First-principles data

Q: What does binary-encounter-Bethe (BEB) theory on G0W0 levels//ωB97X-D3(BJ) give for gaseous W(CO)3(NH3) (name: amminetricarbonyltungsten) (remark: not checked against measurements)?
A: The peak total electron-impact ionization cross section is 20.6 Å² and the electron energy at the peak of the ionization cross section is 76 eV.